Calculated properties

HSE06 predicts that an interface-adjacent H interstitial in the HfO2/GaAs(110) heterostructure (1.7 Å into the amorphous HfO2 from interface 2, the lower (110) face of GaAs against HfO2, bonded to 1 O at charge +1, bonded to 1 Ga + 1 Hf at charge -1) (remark: one site in one model; shallow levels aren't counted; its depth differs with its charge) has a stable defect charge at EF − EV = 0, with EV that of GaAs of 1 e and a stable charge state for the Fermi level at the GaAs conduction band minimum of -1 e.